Calculated properties

## Ir5In3 (Cmmm, #65)
r2SCAN meta-GGA results
lattice parameter a: 7.444 Å
b lattice parameter: 8.367 Å
c lattice constant: 4.143 Å

## Ta2MoS5Se (Cm, #8), 2D slab, 1-layer-thick film
r²SCAN+D3(BJ) results
theoretical band gap Eg: 0.00 eV

## Sr2TiO3F2 (P4/nmm), (100) surface, 3.8 Å film
HSE12s results
electron affinity χ: 1.53 eV

## Ga4Al4As5Sb3 (P3m1, #156), tin atom occupying a gallium lattice site (site 2 of 4), 1 of 12 replaced
N12 results
remark: doubtful
net spin magnetic moment per cell: 0.224 μB
maximum local spin moment: 0.032 μB

## MnFe2Al (F-43m)
DFT (PBEsol) results
remark: doubtful
mean density of states in a window of roughly ±0.4 eV centred on EF: 0.872 states/eV per atom
spin polarisation of the electronic states near the Fermi level: 16.63 %
maximum local spin moment: 2.178 μB

## MgHgZn2Se2S2 (Cm, #8)
vdW-DF-C09 results
conduction-band effective mass: 0.11 m_e

## Ti2Pt3 (Cmcm), (001) surface, 9.2 Å film
HSE12 results
mean density of states in a window of roughly ±0.2 eV centred on EF: 0.360 states/eV per atom

## Sc2AsS (11-20) surface (R-3m, #166), 9.3 Å slab
r²SCAN+D3(BJ)-ATM results
surface energy per unit area: 1.44 J/m²

## Ru7Ir5 (P3m1, #156), palladium atom occupying a ruthenium lattice site (site 3 of 7), 14.3% Pd substitution
DFT (PBEsol) results
mean density of states in a window of roughly ±0.4 eV centred on EF: 0.945 states/eV per atom

## In2HfSiO7 (Cm), (010) surface, 4.4 Å film
HISS results
remark: doubtful: it includes the strain energy of another functional's geometry
surface energy per unit area: 1.29 J/m²

## BaSr2Te3 (C2/c, #15)
HSE06 hybrid DFT results
E_f: -1.98 eV/atom

## kesterite Cu2ZnGeS4 (I-4), Nb substituting for Ge, 1 in 4
r2SCAN meta-GGA results
lattice parameter a: 5.310 Å
c lattice constant: 10.62 Å
average nearest-neighbor distance at the 4-coordinate dopant site: 2.357 Å
change in average atomic volume: 1.039 %